Computed values

formula & case & functional & remark & result \\
\hline
a-Ga-Zn-O (cation ratio Ga:Zn = 1:5) & Zn atom (with a share of the trapped electrons; neighbours O at 1.87 and 2.02 Å; nearest metal Zn at 2.44 Å; 3.09 Å from the defect) at interstitial H (charge -1; as a hydroxyl; nearest metals Zn at 2.4 Å, Zn at 2.5 Å, Zn at 2.5 Å, Zn at 2.8 Å and Zn at 3.1 Å) & HSE06 on r²SCAN geometries & such values missed their lab check; a learned potential made the glass; it may ionize in a larger cell; metals trap two of the electrons, and in HSE06 such forms are almost never as stable as charge +1 & C_Q(⁶⁷Zn) 37.8 MHz; asymmetry parameter η of the electric field gradient tensor 0.72 \\
amorphous In-Ga-Zn oxide (In:Ga:Zn = 2:1:3) & Zn atom (bonded to 4 O at 1.93 to 2.01 Å), defect-free, quenched sample 3 & HSE06 on r²SCAN geometries & such values missed their lab check; a learned potential made the glass & C_Q(⁶⁷Zn) 25.0 MHz \\